Within r²SCAN+rVV10, tetragonal Hf0.5Zr0.5O2 (P42/nmc) (clamped to the polar phase's (011) plane at +1% biaxial strain, in its own lowest orientation, one quasi-random Hf16Zr16O64 cell) is found to have a mean bond length of Hf of 2.122 Å, a mean bond length of Zr of 2.142 Å and a mean bond length of O of 2.132 Å.